| Formula | Space group | Case | Method | Calculated E$_g$,surf [eV] |
|---|---|---|---|---|
| orthorhombic GaLa₃OS₅ | Pnma | (001) slab, GaS-terminated, with S and La beneath | r2SCAN meta-GGA | 1.50 |
| T-YTaO$_4$ | - | (112) face, outermost layer O, subsurface 2 O | r2SCAN meta-GGA | 4.53 |